Calculated properties

[PBEsol] VNb3N4 (space group P3m1), neutral Nb vacancy (site 3 of 3), 32-atom supercell, referenced to the pure elements: defect formation energy = 3.38 eV
[PBEsol] ordered Sn0.0625Ge0.875Si0.0625 (space group P3m1): energy of formation = 0.03 eV/atom
[PBEsol] VTa4Ti3C4 (space group P3m1), substitutional Nb on the Ti site (site 1 of 3), 1/12 substitution: substitution energy = 0.05 eV
[N12] CuPtLa2Ge4 (space group Amm2), (010) facet, d_slab = 6.5 Å (remark: doubtful: it includes the strain energy of another functional's geometry): surface energy = 1.23 J/m2
[r2SCAN] HfY4C5 (space group I4/m): density of states within about 0.4 eV of the Fermi level = 0.638 states/eV per atom
[PET-MAD-S 1.6 (machine-learned potential)] CsFr3H4O4 (space group P1): bulk modulus = 21 GPa
[PBEsol] Co3Fe2, thin (0001)-oriented layer, roughly 8 Å in thickness, a {111} face of the cubic parent, outermost cobalt substituted with palladium: density of states within about 0.2 eV of the Fermi level = 0.812 states/eV per atom, spin polarisation near the Fermi level = -73.53 %, largest spin moment on one atom = 2.890 μB
[r2SCAN] Ni8PdPtFe2 (space group P4/mmm), neutral Ni vacancy (site 3 of 3), simulation box of 48 atoms: density of states within about 0.4 eV of the Fermi level = 0.769 states/eV per atom, spin polarisation near the Fermi level = -56.45 %, net spin moment of the cell = 49.5 μB, largest spin moment on one atom = 3.261 μB
[LDA] InAgFr2Cl6 (space group Fm-3m), neutral Fr vacancy, simulation box of 40 atoms (remark: doubtful): net spin moment of the cell = 0.997 μB
[PBEsol] LiSrBi (space group P4/nmm), Zn substituting for Li, 1 in 8: substitution energy = 1.24 eV
[PBEsol] Ni4Pd3 (space group R3m), (11-20) facet, d_slab = 6.6 Å: net moment = 0.57 μB/atom
[HSE06] NiHfSc, thin (001)-oriented layer, ~8 Å thick, indexed on the ordered crystal's axes: work function = 2.96 eV
[PBEsol] Ga2PdRhLa (space group P4/nmm), (100) facet, d_slab = 4.3 Å: calculated band gap = 0.00 eV
[LDA] Ba4TeSI2 (space group Cmmm): density of states within about 0.4 eV of the Fermi level = 0.421 states/eV per atom
[HSE06+D3(BJ)] ordered InGaSe2.5Te0.5 (space group Cm), 2D form, 2-layer stack (remark: doubtful): electron affinity = 5.90 eV
[GAM] Ba2Zn2SiSn (space group P-6m2): density of states within about 0.4 eV of the Fermi level = 0.415 states/eV per atom
[LDA] hcp Au (space group P6_3/mmc), (11-20) facet, d_slab = 5.7 Å (remark: doubtful: it includes the strain energy of another functional's geometry): surface energy = 1.69 J/m2; vs expt.: Au (Fm-3m): mean surface energy 1.37 J/m² (measurement temperature uncertain)
[r2SCAN] Ir3Co5 (space group I-4m2): calculated band gap = 0.00 eV
[v2-sregTM] SnSbAs2 (space group R3m), substitutional Bi on the Sn site, x_Bi = 14.3%: density of states within about 0.4 eV of the Fermi level = 0.390 states/eV per atom
[PET-OMat-S (machine-learned potential)] BaFe2Al9 (space group P6/mmm), neutral Al-on-Fe antisite, 24-atom cell, from the pure elements: defect formation energy = 1.77 eV
[r2SCAN] PtIr8 (space group I4/mmm), (101) facet, d_slab = 3.5 Å: calculated band gap = 0.00 eV
[sX-LDA] V2Pd3S8 (space group P-3m1): calculated smallest direct gap = 2.255 eV
[PBEsol] Tb2Ba3O5Cl2 (space group I4/mmm), substitutional Sr on the Tb site, 1/4 substitution: net spin moment of the cell = 19 μB, largest spin moment on one atom = 6.050 μB
[rSCAN] Pt4CoCuAl6 (space group I4/mmm): density of states within about 0.4 eV of the Fermi level = 0.332 states/eV per atom